| compound | space group | system | functional | remark | result |
|---|---|---|---|---|---|
| α-GaN | - | Vac_N-As_N associate, charge +3, atom: Ga with 2 N at 1.86 Å and 1 As at 2.24 Å, 2.2 Å from the defect | HSE06 ΔSCF on r2SCAN geometries | such values missed their lab check, which had only other elements | core-level Ga 2p binding-energy shift (relative to the perfect crystal) 1.83 eV |
| the (10-12)[1-210] symmetric tilt grain boundary in hcp Ru | - | pulled along its normal at 0 K with the lateral lattice held, 32-site bicrystal 2.7 Å across at its narrowest with boundaries 13 Å apart, 450 eV cutoff, strain counted from the clean bicrystal's length, tension positive | DFT (PBEsol) | - | normal stress (at 15.75% strain) 40.6 GPa |
| low-density amorphous structure of InGaZnO4 at 4.75 grams per cubic centimetre | - | O atom (neighbours Ga at 1.82 Å (which has 4 O), Zn at 1.88 Å (3 O), In at 2.54 Å (4 O); 3.37 Å from the defect) at an O vacancy (charge 0; the missing O was bonded to 2 In and 1 Ga; nearest metals In at 1.5 Å, Ga at 1.9 Å, Zn at 3.0 Å, In at 3.1 Å and Ga at 3.4 Å) | LAK on r2SCAN geometries | such values missed their lab check; a learned potential made the glass; includes a lasting rearrangement of the glass | quadrupole coupling C_Q of ¹⁷O -5.74 MHz; field-gradient asymmetry η 0.72 |
| amorphous indium gallium zinc oxide with an atomic ratio of In:Ga:Zn = 5:1:3 | - | O atom (bonded to 2 In and 2 Zn at 1.94 to 2.22 Å), defect-free, quenched sample 2 | LAK on r2SCAN geometries | such values missed their lab check; a learned potential made the glass | quadrupole coupling C_Q of ¹⁷O 2.83 MHz |
| gaseous PtOF2⁺ | - | doublet, cation of: difluorooxoplatinum | ωB97X-D3(BJ) | - | harmonic wavenumber (mode 1 of 6 in ascending order) 153 cm-1; harmonic wavenumber (mode 2 of 6 in ascending order) 196 cm-1; harmonic wavenumber (mode 3 of 6 in ascending order) 203 cm-1; harmonic wavenumber (mode 4 of 6 in ascending order) 745 cm-1; harmonic wavenumber (mode 5 of 6 in ascending order) 754 cm-1; harmonic wavenumber (mode 6 of 6 in ascending order) 1004 cm-1 |
| Br⁻ production by DEA to gas-phase RuBr2 with RuBr as the neutral fragment | - | - | ωB97M-V//ωB97X-D3(BJ) | not checked against measurements | thermochemical threshold energy at 0 K -0.14 eV |
| wurtzite Al0.67Sc0.33N(0001) film sandwiched between two Pt(111) electrodes under short-circuit boundary conditions | - | 8 cation planes thick, ordered alloy with zigzag chains of the rarer cation, fcc Pt strained to fit the film, abrupt single-domain model, with 1/3 N added for each outermost cation at its top interface, polarized away from the top interface | RPBE on r2SCAN+rVV10 geometries | not checked against measurements | out-of-plane electric field in the film (negative if it opposes the polarization) -0.7 MV/cm |
| OH⁻ + SO fragmentation channel in DEA to gaseous SO(OH) | - | - | CCSD(T)//ωB97X-D3(BJ) | not checked against measurements | thermochemical threshold energy at 0 K 1.06 eV |
| AlN in the flat-layer P6_3/mmc-type hexagonal structure (planarity imposed), 33.3% of cation sites occupied by Sc | - | clamped to the wurtzite phase's (0001) plane at +1% biaxial strain, one quasi-random Al32Sc16N48 cell | HSE06 on r2SCAN+rVV10 geometries | not checked against measurements | highest filled level relative to the wurtzite film's (aligned at the anions) 1.28 eV; lowest empty level relative to the wurtzite film's (aligned at the anions) -0.53 eV |
| MgIn | P4/mmm | - | r2SCAN meta-GGA | not checked against measurements | share of the Fermi surface area (open sheets) 83 %; share of the Fermi surface area (closed electron pockets) 13 %; share of the Fermi surface area (closed hole pockets) 4 % |
| pair of neutral Zr and Tl atoms in vacuum | - | lowest electronic state found, head-on collision, by centre-of-mass energy | scalar-relativistic CCSD(T) | not checked against measurements; lacks spin-orbit coupling, which matters here | distance of closest approach (at 10 eV) 1.846 Å; distance of closest approach (at 30 eV) 1.566 Å; distance of closest approach (at 100 eV) 1.248 Å |
| defect-free O site near the all-amorphous interface of SiO2 on InGaZnO4 | - | 4.2 Å into the amorphous InGaZnO4 from interface 1, total charge +1, reaction: O-H → H on another O, sought towards the channel's middle | HISS | one path at one site in one model; not checked against measurements | reverse barrier 0.44 eV |